{"formula": "a-InGaZnO (In:Ga:Zn = 4:2:3)", "case": "Ga atom (bonded to 4 O; 3.84 Å from the defect) at an O vacancy holding two H (charge +2; as one H on metal and a hydroxyl; the missing O was bonded to 2 In and 2 Ga; nearest metals Ga at 1.8 Å, Ga at 2.2 Å, In at 2.4 Å, In at 2.5 Å and Zn at 3.5 Å)", "xc": "HSE06 on r2SCAN geometries", "remark": "such values missed their lab check; a learned potential made the glass", "⁷¹Ga quadrupolar coupling constant C_Q [MHz]": -10.7}
{"formula": "a-InGaZnO (In:Ga:Zn = 2:1:1)", "case": "Ga atom (bonded to 4 O; 3.15 Å from the defect) at an O vacancy (charge 0; the missing O was bonded to 1 In, 1 Ga and 1 Zn; nearest metals Ga at 1.5 Å, In at 1.7 Å, Zn at 2.0 Å, Ga at 3.1 Å and Zn at 3.5 Å)", "xc": "HSE06 on r2SCAN geometries", "remark": "such values missed their lab check; a learned potential made the glass", "⁷¹Ga quadrupolar coupling constant C_Q [MHz]": -16.7}
{"formula": "amorphous Ga2O3", "case": "Ga atom (bonded to 4 O; 3.42 Å from the defect) at an O vacancy (charge 0; the missing O was bonded to 3 Ga; nearest metals Ga at 1.4 Å, Ga at 1.6 Å, Ga at 2.1 Å, Ga at 3.0 Å and Ga at 3.4 Å)", "xc": "HSE06 on r2SCAN geometries", "remark": "such values missed their lab check; a learned potential made the glass", "⁷¹Ga quadrupolar coupling constant C_Q [MHz]": -14.0}
{"formula": "a-GaZnO (Ga:Zn = 2:1)", "case": "Ga atom (bonded to 4 O; 3.12 Å from the defect) at interstitial H (charge -1; as H on metal; nearest metals Zn at 1.7 Å, Zn at 1.8 Å, Zn at 1.9 Å, Ga at 3.1 Å and Ga at 3.5 Å)", "xc": "HSE06 on r2SCAN geometries", "remark": "such values missed their lab check; a learned potential made the glass; usually not the lowest form at this charge; includes a lasting rearrangement of the glass", "⁷¹Ga quadrupolar coupling constant C_Q [MHz]": -20.7}
{"formula": "a-InGaZnO4 cooled at a rate of 3 × 10¹² K/s", "case": "Ga atom (bonded to 4 O; 2.73 Å from the defect) at an O vacancy (charge +2; the missing O was bonded to 1 In and 2 Ga; nearest metals Ga at 2.4 Å, Zn at 2.7 Å, Ga at 2.7 Å, In at 2.8 Å and Zn at 2.8 Å)", "xc": "LAK on r2SCAN geometries", "remark": "such values missed their lab check; a learned potential made the glass", "⁷¹Ga quadrupolar coupling constant C_Q [MHz]": 18.9}
{"formula": "amorphous In-Ga-Zn oxide (In:Ga:Zn = 3:1:1)", "case": "Ga atom (with a share of the trapped electrons; neighbours O at 1.92, 1.94 and 2.04 Å; nearest metal In at 2.76 Å; 1.43 Å from the defect) at an O vacancy holding one H (charge -1; as H on metal; the missing O was bonded to 3 In and 1 Ga; nearest metals Ga at 1.4 Å, In at 2.0 Å, In at 2.5 Å, In at 3.6 Å and Ga at 3.9 Å)", "xc": "LAK on r2SCAN geometries", "remark": "such values missed their lab check; a learned potential made the glass; metals trap two of the electrons, and in HSE06 such forms are almost never as stable as charge +1; the sign means little, as η is near 1", "⁷¹Ga quadrupolar coupling constant C_Q [MHz]": 24.6, "asymmetry ηQ of the quadrupole coupling tensor": 0.93}
{"formula": "a-InGaZnO (In:Ga:Zn = 1:2:1)", "case": "Ga atom (bonded to 4 O at 1.83 to 1.89 Å), defect-free, quenched sample 3", "xc": "r2SCAN with semicore states", "remark": "such values missed their lab check; a learned potential made the glass", "⁷¹Ga quadrupolar coupling constant C_Q [MHz]": 20.9}
{"formula": "a-InGaZnO (In:Ga:Zn = 1:1:4)", "case": "Ga atom (bonded to 4 O at 1.79 to 1.86 Å), defect-free, quenched sample 4", "xc": "DFT-r2SCAN", "remark": "such values missed their lab check; a learned potential made the glass", "⁷¹Ga quadrupolar coupling constant C_Q [MHz]": 13.2, "asymmetry ηQ of the quadrupole coupling tensor": 0.56}
{"formula": "a-InGaZnO (In:Ga:Zn = 5:1:3)", "case": "Ga atom (with a share of the trapped electrons; neighbours O at 1.87, 1.87 and 1.98 Å; nearest metal In at 2.71 Å; 2.09 Å from the defect) at an O vacancy holding one H (charge -1; as H on metal; the missing O was bonded to 1 Ga and 2 Zn; nearest metals Zn at 2.0 Å, Zn at 2.0 Å, Ga at 2.1 Å, In at 2.6 Å and Ga at 3.3 Å)", "xc": "HSE06 on r2SCAN geometries", "remark": "such values missed their lab check; a learned potential made the glass; metals trap two of the electrons, and in HSE06 such forms are almost never as stable as charge +1; the sign means little, as η is near 1", "⁷¹Ga quadrupolar coupling constant C_Q [MHz]": 15.1, "asymmetry ηQ of the quadrupole coupling tensor": 0.94}
{"formula": "a-InGaO (In:Ga = 1:5)", "case": "Ga atom (bonded to 5 O; 3.94 Å from the defect) at interstitial H (charge -1; as H on metal; nearest metals Ga at 1.7 Å, Ga at 1.8 Å, Ga at 2.3 Å, Ga at 2.8 Å and In at 3.3 Å)", "xc": "LAK on r2SCAN geometries", "remark": "such values missed their lab check; a learned potential made the glass; usually not the lowest form at this charge", "⁷¹Ga quadrupolar coupling constant C_Q [MHz]": 16.8}
{"formula": "a-InGaZnO (In:Ga:Zn = 4:1:1)", "case": "Ga atom (bonded to 4 O; 1.64 Å from the defect) at an O vacancy (charge +2; the missing O was bonded to 3 In and 1 Ga; nearest metals Ga at 1.6 Å, In at 2.1 Å, In at 2.5 Å, In at 2.8 Å and In at 3.3 Å)", "xc": "HSE06 on r2SCAN geometries", "remark": "such values missed their lab check; a learned potential made the glass", "⁷¹Ga quadrupolar coupling constant C_Q [MHz]": 28.7}
{"formula": "a-GaZnO (Ga:Zn = 5:1)", "case": "Ga atom (bonded to 5 O; to 4 O without the defect; 2.30 Å from the defect) at interstitial H (charge -1; as a hydroxyl; nearest metals Ga at 2.3 Å, Ga at 2.4 Å, Ga at 2.4 Å, Ga at 2.9 Å and Ga at 3.0 Å)", "xc": "LAK on r2SCAN geometries", "remark": "such values missed their lab check; a learned potential made the glass; metals trap two of the electrons, and in HSE06 such forms are almost never as stable as charge +1", "⁷¹Ga quadrupolar coupling constant C_Q [MHz]": 12.5}
{"formula": "amorphous In-Ga-Zn oxide (In:Ga:Zn = 2:3:1)", "case": "Ga atom (bonded to 4 O at 1.82 to 1.88 Å), defect-free, quenched sample 2", "xc": "HSE06 on r2SCAN geometries", "remark": "such values missed their lab check; a learned potential made the glass", "⁷¹Ga quadrupolar coupling constant C_Q [MHz]": 16.2}
{"formula": "a-InGaO (In:Ga = 3:1)", "case": "Ga atom (neighbours O at 1.79, 1.86 and 1.87 Å; H at 1.61 Å; nearest metal In at 2.99 Å; 1.61 Å from the defect) at an O vacancy holding two H (charge +2; as one H on metal and a hydroxyl; the missing O was bonded to 1 In and 2 Ga; nearest metals In at 1.8 Å, Ga at 1.8 Å, Ga at 2.7 Å, Ga at 2.9 Å and Ga at 3.5 Å)", "xc": "LAK on r2SCAN geometries", "remark": "such values missed their lab check; a learned potential made the glass", "⁷¹Ga quadrupolar coupling constant C_Q [MHz]": -15.8, "asymmetry ηQ of the quadrupole coupling tensor": 0.50}
{"formula": "a-InGaZnO (In:Ga:Zn = 10:1:1)", "case": "Ga atom (bonded to 4 O; 3.82 Å from the defect) at an O vacancy holding two H (charge 0; as two H on metals; the missing O was bonded to 2 In, 1 Ga and 1 Zn; nearest metals Ga at 2.2 Å, Zn at 2.2 Å, In at 2.2 Å, In at 2.3 Å and In at 3.6 Å)", "xc": "HSE06 on r2SCAN geometries", "remark": "such values missed their lab check; a learned potential made the glass; the sign means little, as η is near 1", "⁷¹Ga quadrupolar coupling constant C_Q [MHz]": 16.4}
{"formula": "amorphous In-Ga oxide (In:Ga = 1:2)", "case": "Ga atom (bonded to 5 O; to 6 O without the defect; 2.46 Å from the defect) at an O vacancy (charge +2; the missing O was bonded to 2 In and 2 Ga; nearest metals In at 2.1 Å, Ga at 2.4 Å, Ga at 2.5 Å, In at 2.5 Å and Ga at 3.6 Å)", "xc": "LAK on r2SCAN geometries", "remark": "such values missed their lab check; a learned potential made the glass", "⁷¹Ga quadrupolar coupling constant C_Q [MHz]": 23.5}